First-principles data

Q: What does HSE06 on r2SCAN geometries give for an O atom (bonded to 1 In, 1 Ga and 1 Zn; 2.82 Å from the defect) at an O vacancy (charge 0; the missing O was bonded to 2 In and 1 Ga; nearest metals In at 1.7 Å, Ga at 1.7 Å, In at 1.8 Å, Zn at 3.4 Å and In at 3.8 Å) in low-density amorphous InGaZnO$_{4}$ (4.75 g/cm³) (remark: such values missed their lab check; a learned potential made the glass)?
A: The ¹⁷O QCC (C_Q) is 5.36 MHz.